Q: What does HSE06 give for the (100) surface of UO3 (P212121) (7.8 Å film)?
A: The EA is 4.38 eV.

Task: estimate the N12-SX result for a 2D slab of ordered Hf<sub>0.4</sub>Zr<sub>0.6</sub>Se<sub>2</sub> (C2/m, monoclinic) (1 layer).
Answer: EA 4.75 eV